Simulation summary

## diamond cubic Si [Fd-3m], substitutional platinum adjacent to substitutional carbon, charge -1, spin 1/2, about Cs symmetry, nucleus: Si with 3 Si at 2.37 Å and 1 Pt at 2.40 Å, 2.4 Å from the atom with the most spin
PBEsol on HSE06 geometries results
atomic spin population (Voronoi partitioning): 0.115 electrons